free-standing (001) slab of tetragonal (P42/nmc) Hf0.5Zr0.5O2 with 6 cation layers, indexing cell: 3.6 × 3.6 × 5.2 Å, cation order: alternating Hf/Zr planes, H2O coverage: 2 per 26 Å² cell on each face; r2SCAN on r2SCAN+rVV10 geometries (remark: not checked against measurements); bulk energy of the parent phase with respect to monoclinic P21/c bulk: 113.7 meV per cation
free-standing (001) slab of tetragonal (P42/nmc) ZrO2 with 4 cation layers, 3.6 × 3.6 × 5.2 Å cell setting, bare surfaces, lateral lattice parameters relaxed, areas from the unrelaxed slab; LDA on r2SCAN+rVV10 geometries (remark: not checked against measurements); bulk energy of the parent phase with respect to monoclinic P21/c bulk: 54.7 meV per cation